{"compound": "monoclinic CuAuSe2S2", "space_group": "P21/m", "method": "r²SCAN", "average on-site IFC (Cu) [N/m]": 64, "average on-site IFC (Au) [N/m]": 197, "average on-site IFC (Se) [N/m]": 143, "average on-site IFC (S) [N/m]": 139}
{"compound": "BaMnTeO6", "space_group": "P312", "method": "r2SCAN+U", "average on-site IFC (Ba) [N/m]": 87, "average on-site IFC (Mn) [N/m]": 479, "average on-site IFC (Te) [N/m]": 724, "average on-site IFC (O) [N/m]": 233}
{"compound": "triclinic Cu2ZnSnSeS3", "space_group": "P1", "method": "r²SCAN", "average on-site IFC (Cu) [N/m]": 61, "average on-site IFC (Zn) [N/m]": 101, "average on-site IFC (Sn) [N/m]": 197, "average on-site IFC (Se) [N/m]": 137, "average on-site IFC (S) [N/m]": 144}
{"compound": "γ-TiAl", "space_group": "P4/mmm", "method": "r²SCAN", "average on-site IFC (Ti) [N/m]": 145, "average on-site IFC (Al) [N/m]": 124}
{"compound": "orthorhombic Dy3S2Cl5", "space_group": "Pnma", "method": "r²SCAN", "average on-site IFC (Dy) [N/m]": 134, "average on-site IFC (S) [N/m]": 130, "average on-site IFC (Cl) [N/m]": 68}
{"compound": "cubic BaCaAuBi", "space_group": "F-43m", "method": "r2SCAN+rVV10", "average on-site IFC (Ba) [N/m]": 71, "average on-site IFC (Ca) [N/m]": 36, "average on-site IFC (Au) [N/m]": 12, "average on-site IFC (Bi) [N/m]": 70}
{"compound": "Gd2Ti4O11", "space_group": "C2/c", "method": "r²SCAN", "average on-site IFC (Gd) [N/m]": 188, "average on-site IFC (Ti) [N/m]": 394, "average on-site IFC (O) [N/m]": 213}
{"compound": "triclinic As2Te3O11", "space_group": "P-1", "method": "r2SCAN+rVV10", "average on-site IFC (As) [N/m]": 741, "average on-site IFC (Te) [N/m]": 369, "average on-site IFC (O) [N/m]": 238}
{"compound": "monoclinic caesium magnesium phosphate", "space_group": "P21/c", "method": "r²SCAN", "average on-site IFC (Cs) [N/m]": 29, "average on-site IFC (Mg) [N/m]": 235, "average on-site IFC (P) [N/m]": 1040, "average on-site IFC (O) [N/m]": 347}
{"compound": "corundum-type gallium sesquioxide", "method": "r²SCAN", "average on-site IFC (Ga) [N/m]": 282, "average on-site IFC (O) [N/m]": 244}
{"compound": "orthorhombic SrLaAuTe3", "space_group": "Pnma", "method": "r2SCAN+rVV10", "average on-site IFC (Sr) [N/m]": 46, "average on-site IFC (La) [N/m]": 97, "average on-site IFC (Au) [N/m]": 43, "average on-site IFC (Te) [N/m]": 81}
{"compound": "orthorhombic RbAgSe4", "space_group": "P212121", "method": "r2SCAN+rVV10", "average on-site IFC (Rb) [N/m]": 27, "average on-site IFC (Ag) [N/m]": 57, "average on-site IFC (Se) [N/m]": 105}
{"compound": "triclinic Zr(NH3)F4", "space_group": "P-1", "method": "r2SCAN+rVV10", "average on-site IFC (Zr) [N/m]": 440, "average on-site IFC (N) [N/m]": 855, "average on-site IFC (H) [N/m]": 276, "average on-site IFC (F) [N/m]": 132}
{"compound": "hexagonal Zr5Sb3As", "space_group": "P63/mcm", "method": "r²SCAN", "average on-site IFC (Zr) [N/m]": 134, "average on-site IFC (Sb) [N/m]": 143, "average on-site IFC (As) [N/m]": 164}
{"compound": "tetragonal GaCrWO6", "space_group": "P42nm", "method": "r2SCAN+U", "average on-site IFC (Ga) [N/m]": 250, "average on-site IFC (Cr) [N/m]": 351, "average on-site IFC (W) [N/m]": 577, "average on-site IFC (O) [N/m]": 251}
{"compound": "Cu2SiTe2Se", "space_group": "Cmc21", "method": "r²SCAN", "average on-site IFC (Cu) [N/m]": 67, "average on-site IFC (Si) [N/m]": 167, "average on-site IFC (Te) [N/m]": 139, "average on-site IFC (Se) [N/m]": 120}